{"compound": "Ca2GaBi4", "space_group": "I4/mmm", "system": "neutral Ga vacancy, 28-atom cell, from the pure elements", "method": "SevenNet-0 (machine-learned potential)", "formation energy [eV]": -0.10}
{"compound": "RbNa2TaSe4", "space_group": "I-42m, no. 121", "system": "bromine dopant on a selenium site (Br_Se), 1 in 16", "method": "DFT-PBEsol", "mean distance from the doped site to its nearest neighbour [Å]": 2.541}
{"compound": "Ta5Fe", "space_group": "P4/mmm", "method": "HISS", "net magnetic moment [μB/atom]": 0.09}
{"compound": "Nb6Mo5Ge", "space_group": "Immm, no. 71", "system": "(001)-oriented surface, 13.5 Å film", "method": "r²SCAN+SOC", "remark": "doubtful: it includes the strain energy of another functional's geometry", "surface energy [J/m2]": 2.90}
{"compound": "TiZr2TaSe8", "space_group": "C2/m, no. 12", "system": "arsenic dopant on a selenium site (As_Se) (site 1 of 4), 1 in 16", "method": "HSE06+D3(BJ)", "substitution energy [eV]": 1.18}
{"compound": "IrRh3", "space_group": "Pmmm", "system": "neutral Ir-on-Rh antisite (next to 2 Ir and 10 Rh), 32-atom cell, Ir-rich", "method": "PET-MAD-S 1.6 (machine-learned potential)", "formation energy [eV]": -0.01}
{"compound": "C54 TiSi2", "space_group": "Fddd", "system": "Ag substituting for Si, 1 in 24", "method": "BEEF-vdW", "remark": "doubtful: it includes the strain energy of another functional's geometry", "substitution energy [eV]": 2.44}
{"compound": "Ge4S2SeTe", "space_group": "P21/m, no. 11", "system": "(010)-oriented surface, 9.8 Å film", "method": "DFT-HSE06", "electron affinity [eV]": 3.98}
{"compound": "RbGaP", "space_group": "C2/m", "system": "neutral Ga vacancy, 36-atom cell", "method": "DFT-r2SCAN", "remark": "doubtful", "net spin moment of the cell [μB]": 0.500, "largest spin moment on one atom [μB]": 0.120}
{"compound": "Cd4SSeTe2", "space_group": "Amm2, no. 38", "method": "Stillinger-Weber (force field)", "bulk modulus [GPa]": 48}
{"compound": "NbRh8", "space_group": "I4/mmm", "method": "HSE12s", "calculated band gap [eV]": 0.00}
{"compound": "Ti4Mo", "space_group": "I4/m, no. 87", "system": "(100)-oriented surface, 3.6 Å film", "method": "DFT-PBEsol", "work function [eV]": 3.79}
{"compound": "Pt4Al3In3", "space_group": "Cm, no. 8", "method": "PET-OMat-S (machine-learned potential)", "bulk modulus [GPa]": 126}
{"compound": "VNICl3", "system": "sulfur dopant on a chlorine site (S_Cl) (site 3 of 3) in a sheet, 16.7% S", "method": "optPBE-vdW", "remark": "doubtful", "net spin moment of the cell [μB]": 0.498, "largest spin moment on one atom [μB]": 0.107}
{"compound": "Pb3SnSe3Te", "space_group": "P4mm, no. 99", "system": "(110)-oriented surface, 12.6 Å film", "method": "WC", "electron affinity [eV]": 3.50}
{"compound": "W3ZrS6Te2", "space_group": "Imm2", "method": "PET-MAD-S 1.6 (machine-learned potential)", "remark": "doubtful: it includes the strain energy of another functional's geometry", "formation energy [eV/atom]": -0.86}